Simulation summary

When rhombohedral Hg₂PBr (R3m) (+3% isotropic strain within the (0001) plane) is calculated with TPSS, the N(E) within ~0.2 eV of EF is 0.095 states/eV per atom.

When trigonal CrTiWN₃ (P3̄m1) is calculated with PBEsol, the net magnetization is 0.32 μB/atom.